Calculated properties

Q: What does a learned potential, at 300 K with vibrations, on a structure that the potential relaxed and DFT didn't give for Ba<sub>4</sub>BiAsO in I4mm?
A: The volume at room temperature from a machine-learned potential including vibrational effects is 35.01 Å^3/atom.